1. Nb2ZrSeTe5 (space group P3m1): rev-vdW-DF2 atomic volume 26.4 Å³/atom
2. Hf2CoNi3Si4 (space group Cm): r2SCAN atomic volume 13.2 Å³/atom
3. NbTa3B4 (space group Pmm2): r²SCAN+rVV10 DOS within ~0.2 eV of E_F 0.201 states/eV per atom
4. Ta3ZrW2C3 (space group P3m1): LDA (remark: doubtful: it includes the strain energy of another functional's geometry) ΔE_f -0.46 eV/atom